DFT results

- Ca₂Rh₄Ge₃Sb (space group P-4m2, no. 115): r2SCAN meta-GGA volume 19 Å³/atom
- intermetallic Ba₅Ca (space group Cmmm, no. 65): r2SCAN meta-GGA volume 62 Å³/atom
- TaPdSe₅ (tantalum palladium selenide) (space group Cmcm, no. 63): r²SCAN+rVV10 volume 23 Å³/atom
- Eu₂Mg₃H₁₀ (europium magnesium hydride) (space group C2/m, no. 12): r2SCAN meta-GGA volume 11 Å³/atom
- Bi₃Mn₂Sb₃O₁₄ (space group R-3m, no. 166): r²SCAN+U volume 13 Å³/atom
- C₁₂H₁₄N₄O₄ (space group P-1, no. 2): r²SCAN+rVV10 volume 9 Å³/atom
- Li₂Nb₄O₁₁ (lithium niobium oxide) (space group C2/c, no. 15): r2SCAN meta-GGA volume 12 Å³/atom
- LaIrSe₃ (lanthanum iridium selenide) (space group Pnma, no. 62): r2SCAN meta-GGA volume 22 Å³/atom
- intermetallic RaMg₂Bi₂ (space group P-3m1, no. 164): r²SCAN+rVV10 volume 35 Å³/atom
- intermetallic La₃Y₁₂Sc (space group P4/mmm, no. 123): r2SCAN meta-GGA volume 34 Å³/atom
- SrLaAgSeS₂ (space group Cmcm, no. 63): r²SCAN+rVV10 volume 26 Å³/atom
- La5Cu2Sb (space group I4/mcm): r2SCAN meta-GGA volume 29 Å³/atom